compound & symmetry & system & method & remark & result & measured \\
\hline
Pb$_{2}$SrO$_{2}$Cl$_{2}$ & C2/m, monoclinic & isolated sheet, 2L & rVV10 & - & calculated band gap 2.50 eV & - \\
PdNiCs$_{2}$C$_{4}$N$_{4}$Br$_{2}$ & I4/mmm, tetragonal & - & optPBE-vdW & - & hole mass (harmonic mean over directions) 0.962 m_e; largest spin moment on one atom 1.463 μB; energy of mixing from CsNiC2N2Br and CsPdC2N2Br in the I4/mmm structure -22.11 meV/atom & - \\
TiTaW & P3m1 & - & vdW-DF & - & density of states within about 0.2 eV of the Fermi level 1.135 states/eV per atom; mean Fermi velocity 3.286 10⁵ m/s & - \\
Y$_{3}$MgN & Pm$\bar{3}$m, cubic & point defect $\mathrm{Va_{Mg}}^{0}$, 40-site supercell & r2SCAN-L & - & density of states within about 0.4 eV of the Fermi level 0.821 states/eV per atom & - \\
La$_{2}$MgSiO$_{6}$ & R$\bar{3}$, rhombohedral & point defect $\mathrm{Cu_{Mg}}$, substituted fraction x = 1/7 & r2SCAN & doubtful: the run may have ended in a false, metastable or unconverged electronic or spin state & substitution energy 5.56 eV & - \\
InYGeS$_{4}$ & P2$_{1}$, monoclinic & point defect $\mathrm{Sc_{Y}}$, substituted fraction x = 1/4 & PBEsol & - & calculated widest gap near the Fermi level 1.137 eV; calculated gap between filled and empty levels 1.137 eV & - \\
In$_{3}$Ag$_{2}$Au$_{3}$ & P6$_{3}$/mcm, hexagonal & (10$\bar{1}$1) surface, 11.0 Å thin film & PBEsol & - & calculated band gap 0.00 eV & - \\
Fe$_{2}$Si (diiron silicide) & P$\bar{6}$2m, hexagonal & (10$\bar{1}$0) surface, 16.7 Å thin film & PBEsol+DMFT & - & calculated band gap 0.00 eV & - \\
Y6In2CO & Fm-3m & neutral C interstitial, 30-atom cell, from the pure elements & r2SCAN & - & formation energy 0.69 eV & - \\
Mg$_{2}$GeO$_{4}$ (magnesium orthogermanate) & I4$_{1}$/amd, tetragonal & point defect $\mathrm{Ni_{Mg}}$, substituted fraction x = 1/8 & PBEsol & - & calculated widest gap near the Fermi level 1.139 eV; calculated gap between filled and empty levels 1.139 eV & Mg2GeO4 (spinel, Fd-3m): optical gap = 5.1 eV (film, spectroscopic ellipsometry) \\
Al$_{5}$AgNi$_{4}$ & P4/mmm, tetragonal & (110) surface, 4.1 Å thin film & r2SCAN & - & surface energy 1.60 J/m² & - \\
Pt2Pd2Ni5 & C2/m & (100) surface, 20.8 Å film & PBEsol & - & work function 4.86 eV & - \\
AuCs$_{3}$Ge$_{4}$ & Pmmn, orthorhombic & (100) surface, 7.1 Å thin film & r2SCAN+D3(BJ) & - & electron affinity 1.25 eV & - \\
InCuAg$_{4}$ & P3m1, trigonal & (11$\bar{2}$0) surface, 5.9 Å thin film & AM05 & - & calculated band gap 0.00 eV & - \\
KAsS$_{3}$ & P2$_{1}$, monoclinic & point defect $\mathrm{S_{As}}^{0}$, 30-site supercell & LDA & - & calculated widest gap near the Fermi level 0.675 eV; calculated gap between filled and empty levels 0.219 eV & - \\
Fe3Pt2Ni3 & Pmmm & neutral Ni vacancy (next to 4 Fe, 4 Ni and 4 Pt), 32-atom cell, from the pure elements & r2SCAN & - & formation energy 1.52 eV & - \\
Co$_{3}$Fe$_{6}$Y$_{2}$Lu & R$\bar{3}$m, rhombohedral & - & r2SCAN & - & density 7.852 g/cm³; mean distance to the nearest neighbour 2.567 Å; lattice constant a 5.119 Å; lattice constant c 24.17 Å; mean distance from Fe to its 6 nearest neighbours 2.517 Å; mean distance from Co to its 6 nearest neighbours 2.478 Å & - \\
Hg4S3Te & Pmn21 & - & PBEsol & - & volume 27.6 Å³ per atom & - \\
AgRh$_{2}$Sr$_{6}$ & P$\bar{3}$1m, trigonal & (10$\bar{1}$1) surface, 9.5 Å thin film & PBEsol & - & density of states within about 0.2 eV of the Fermi level 0.616 states/eV per atom & - \\
IrKCs$_{2}$F$_{6}$ & Fm$\bar{3}$m, cubic & point defect $\mathrm{Pb_{Ir}}$, substituted fraction x = 1/4 & PBEsol & doubtful: this method may have relaxed the cell to another structure than the given one & largest spin moment on one atom 0.228 μB & - \\
Bi$_{3}$ScSe$_{6}$ & P2$_{1}$/m, monoclinic & (010) surface, 4.0 Å thin film & HSE06 & - & electron affinity 4.04 eV & - \\
Ga$_{2}$CuTe$_{4}$ & P$\bar{4}$2m, tetragonal & point defect $\mathrm{Sb_{Te}}$, substituted fraction x = 1/16 & r2SCAN & - & density of states within about 0.4 eV of the Fermi level 0.374 states/eV per atom & - \\
ilmenite-type zinc metasilicate & R$\bar{3}$, rhombohedral & (11$\bar{2}$0) surface, 4.8 Å thin film & r2SCAN & - & electron affinity 3.75 eV & - \\
ZrTiSnS6 & P3m1 & neutral Sn interstitial, 36-atom cell, from the pure elements & HSE06+D3(BJ) & doubtful: it includes the strain energy of another functional's geometry & formation energy 0.94 eV & - \\